DFT results

- a-SiO₂ with OH coverage of 4.1 nm⁻², C atom (in a molecule with no bond to the surface; bonded to 3 H and Ga; C-Ga 1.96 Å) of intact adsorbed GaMe3, coverage 0.69 per nm²: HSE06 ΔSCF on r2SCAN+rVV10 geometries (remark: its lab check passed, but had no case like this; one small patch, and a learned potential made the glass; the surface is metastable, as it has a lower form) C 1s core-level binding energy (CLBE, from the surface's pre-adsorption vacuum level, aligned to one measured peak) 288.78 eV